Computed values

GGA-PBEsol predicts that Ba6Zn6Ge3SnSi2 in P-62m has a mean density of states in a window of roughly ±0.4 eV centred on EF of 0.424 states/eV per atom and a mixing enthalpy with respect to P-6m2 Ba2Zn2GeSn and P-6m2 Ba2Zn2GeSi of -2.142 meV atom⁻¹.
r²SCAN+SOC predicts that Mg7Sc in Fm-3m has a mean density of states in a window of roughly ±0.4 eV centred on EF of 0.684 states/eV per atom.
GGA-PBEsol predicts that GaNbO4 in P2/c has a static dielectric constant ε0 of 26.1.
GGA-PBEsol gives the point defect C(i)^{0} in LaZnRhGe2 in I-4m2 (25-atom simulation cell, with respect to the elemental phases) an energy of formation of 2.76 eV.
GGA-PBEsol predicts that a (100)-oriented WAg surface in Cmme (9.4 Å thick film) has a surface energy of 2.13 J/m^2.
r²SCAN gives La2Ir2RuNi in C2/m a ΔEf of -0.54 eV/atom.
WC gives the point defect Bi(Nb) in cubic Laves phase NbCo2 (1/8 substitution) a mean density of states in a window of roughly ±0.4 eV centred on EF of 1.469 states/eV per atom.
GGA-PBEsol predicts that the point defect Pd(Rh) (next to 3 Ir and 9 Rh) in IrRh4 in R-3m (1/28 substitution) has a mean density of states in a window of roughly ±0.4 eV centred on EF of 1.267 states/eV per atom.
GGA-PBEsol predicts that the point defect Hf(Zn) in hexagonal ZnTe in P63mc (1/18 substitution) (remark: doubtful: the moment doesn't fit the electron count, so bands are partly filled on this k-mesh) has a total spin moment ms of the cell of 1.5 μ_B and a maximum local spin moment of 0.684 μ_B.
r²SCAN predicts that InB2As3 in Imm2 has a shear modulus (VRH average) of 71.20 GPa, a polycrystalline Young's modulus (Hill) of 172.7 GPa, a ν_VRH of 0.213, a longitudinal sound velocity vl (polycrystalline) of 5.877 km s⁻¹, a transverse sound velocity vt of the polycrystalline aggregate of 3.550 km s⁻¹ and a Debye temperature derived from elastic moduli of 448.4 K.
GGA-PBEsol predicts that the point defect V(S)^{0} (site 2 of 2) in ordered Ba0.5Sr0.5CuSF in P4mm (32-atom simulation cell, with respect to the elemental phases) has an energy of formation of 3.16 eV.
PBEsol+D3(BJ) predicts that a neutral Sb vacancy (site 1 of 2) in MgSb4Te7 in P-3m1 (48-atom cell, from the pure elements) (remark: doubtful: it includes the strain energy of another functional's geometry) has an energy of formation of 2.36 eV.